Simulation summary

At the r2SCAN level, HfTaAl (space group Ima2) shows a formation energy of -0.26 eV/atom. At the MACE-MPA-0 (machine-learned potential) level, PdCu3 (space group P6_3/mmc) shows a formation energy of -0.10 eV/atom. According to r2SCAN, MgCd3Te2SSe (space group Pm) has a formation energy of -0.82 eV/atom. According to r2SCAN, Ti5Ta (space group P-62m) has a formation energy of 0.06 eV/atom. At the LDA level, WTiPd4 (space group P4/mmm) (remark: doubtful: it includes the strain energy of another functional's geometry) shows a formation energy of -0.32 eV/atom. According to PET-OMat-S (machine-learned potential), LaCo2PbSi (space group I4mm) has a formation energy of -0.35 eV/atom. At the RPA@r2SCAN level, Hf3TaCN3 (space group Immm) shows a formation energy of -1.47 eV/atom. At the HSE06 level, Cd2Mg2SeS3 (space group C2) shows a formation energy of -1.15 eV/atom. According to LDA, SnPt2S2Se4 (space group C2/m) (remark: doubtful: it includes the strain energy of another functional's geometry) has a formation energy of -0.45 eV/atom. At the LDA level, HfZr3O (space group Pm-3m) shows a formation energy of -1.32 eV/atom. According to LDA, Al2In2BiAsSb2 (space group Fmm2) has a formation energy of -0.10 eV/atom. At the SCAN+rVV10 level, NdHI2 (space group P6_3/mmc) (remark: doubtful: it includes the strain energy of another functional's geometry) shows a formation energy of -1.56 eV/atom. According to PBEsol, Pt2PdSn (space group P4/mmm) has a formation energy of -0.47 eV/atom. At the MS0 level, ScGaCu2O4 (space group P-3m1) (superlattice with a 1 + 1 repeat) shows a formation energy of -1.96 eV/atom. According to PBEsol, ZrWO4 (space group Pc) has a formation energy of -2.57 eV/atom. According to PBEsol, LuKO2 (space group R-3m) has a formation energy of -2.57 eV/atom. At the LDA level, Zr3Ga (space group Pm-3n) shows a formation energy of -0.36 eV/atom. According to HSE06, ScAgCuIn (space group F-43m) (remark: doubtful: it includes the strain energy of another functional's geometry) has a formation energy of -0.35 eV/atom. At the PBEsol level, HfCu5Al4 (space group P4/mmm) shows a formation energy of -0.21 eV/atom. At the TM level, CsIrSe2 (space group R3m) shows a formation energy of -0.61 eV/atom. According to HSE06, In2B3N2Sb3 (space group Imm2) has a formation energy of 0.54 eV/atom. At the optB86b-vdW level, Pt2Co4AlGa5 (space group I4/mmm) (remark: doubtful: it includes the strain energy of another functional's geometry) shows a formation energy of -0.41 eV/atom. According to SCAN, TaNb2TiN4 (space group P3m1) (remark: doubtful: it includes the strain energy of another functional's geometry) has a formation energy of -1.38 eV/atom. Measurements on RuSi (phase not stated) find a formation enthalpy of -67 kJ/mol (298 K). According to PBEsol, RuSi (space group Pnma) has a formation energy of -0.61 eV/atom. According to HSE06, Al6N2P2SbAs (space group P1) has a formation energy of -0.63 eV/atom. At the r2SCAN+D3(BJ) level, Ta3NbS8 (space group R-3m) shows a formation energy of -1.26 eV/atom. At the PBEsol level, Co3In2B2 (space group Cmmm) shows a formation energy of -0.07 eV/atom. At the PET-OMAD-S (machine-learned potential) level, Ti4CP2N (space group P-3m1) shows a formation energy of -1.38 eV/atom. According to PET-MAD-S 1.6 (machine-learned potential), Cu3TaS3Se (space group R3m) has a formation energy of -0.72 eV/atom. At the TPSS level, MgSnPBi (space group I212121) (remark: doubtful: it includes the strain energy of another functional's geometry) shows a formation energy of -0.14 eV/atom. At the PET-OMat-S (machine-learned potential) level, CoCrN2 (space group P63mc) shows a formation energy of -0.20 eV/atom. At the PBEsol level, Sc3InGaN5 (space group Imm2) shows a formation energy of -1.19 eV/atom.